DFT results

An In atom (bonded to 6 O; to 5 O without the defect; 2.73 Å from the defect) at interstitial H (charge -1; as a hydroxyl; nearest metals Zn at 2.6 Å, Zn at 2.7 Å, In at 2.7 Å, Ga at 3.1 Å and Ga at 3.3 Å) in amorphous InGaZnO₄ was studied in HSE06 on r2SCAN geometries (remark: such values missed their lab check, which had only other elements; a learned potential made the glass; metals trap two of the electrons, and in HSE06 such forms are almost never as stable as charge +1; includes a lasting rearrangement of the glass), where its nuclear quadrupole interaction constant C_Q(¹¹⁵In) equals 140 MHz.
Within r2SCAN+rVV10//rev-vdW-DF2, the loss of one H atom from adsorbed CH₃C(C)CH to the Ru(101̄5) surface, leaving CH₃C(C)C* and H* (remark: not checked against measurements) is found to have a reaction energy E_rxn, non-interacting separate adsorbates of 0.25 eV.